First-principles data

Compound  Symmetry  Case  Functional  Remark  Result
monoclinic RhPoBr  C2/m  isolated sheet, 1-layer  r²SCAN+D3(BJ)  -  ionisation energy 5.31 eV
tetragonal Cu5Au4Ni(110) surface  P4/mmm  film 8.2 angstroms in thickness  PBEsol  -  WF 5.02 eV
Ta2Ge  I4/mcm  (101) surface, 4.0 Å film  HSE06  doubtful: it includes the strain energy of another functional's geometry  surface energy per unit area 2.15 J/m²
Ta4MoCr  P4/mmm  -  PBEsol  -  single-crystal elastic constant C33 336.2 GPa; single-crystal elastic constant C44 32.22 GPa; isotropic Poisson ratio (VRH) 0.387; longitudinal wave speed cL in a polycrystal 4.476 km s⁻¹; speed of sound (shear waves, polycrystal) 1.923 km s⁻¹; Debye temperature from elastic wave velocities 256.0 K
tetragonal SnIn2Ni9  P4/mmm  Pd substitutional on Ni (Pd_Ni) (site 1 of 4), site fraction 1/36  PBEsol  -  spin polarization near EF -20.01 %
tetragonal Ni4PtPd4Co4  I4/m  -  PET-OMat-S (machine-learned potential)  -  single-crystal elastic constant C44 105.2 GPa; highest zone-center phonon frequency of the computed cell 250.9 1/cm; mixing energy relative to Co4Pt5Ni4 and Co4Pd5Ni4 in the I4/m structure 11.33 meV/atom; isotropic Poisson ratio (VRH) 0.315; longitudinal wave speed cL in a polycrystal 4.948 km s⁻¹; speed of sound (shear waves, polycrystal) 2.570 km s⁻¹
Pt5Ag  P4/mmm  -  LDA  -  electronic DOS in a window of about ±0.2 eV centered on the Fermi energy 1.460 states/eV per atom
trigonal Cd2PbSTe2  P3m1  -  r2SCAN  -  unit-cell edge length a 4.684 Å; length of lattice vector c 11.22 Å
tetragonal GaAgV  P4/nmm  Cr substitutional on vanadium (Cr_V), site fraction 1/8  r²SCAN+rVV10  -  energy of substitution 0.50 eV
hexagonal FeZrSb(11-20) surface  P63mc  film 6.5 angstroms in thickness  HSE06  -  theoretical bandgap energy 0.00 eV
CdGaSbTe  R3m  (11-20) surface, 8.8 Å film  HSE06  -  CBM depth below vacuum 3.57 eV
rhombohedral Mn3CrHf2  R-3m  neutral vacant Mn site (Vac_Mn), 24-atom simulation cell  r2SCAN  doubtful  electronic DOS in a window of about ±0.4 eV centered on the Fermi energy 0.767 states/eV per atom; spin polarization near EF -6.59 %; net spin magnetization integrated over the cell 10.66 μB; maximum local spin moment 2.414 μB